First-principles data

BaSe (R3m) / r²SCAN+rVV10 / mean Bader charge (Ba): 1.43 e / mean Bader charge (Se): -1.43 e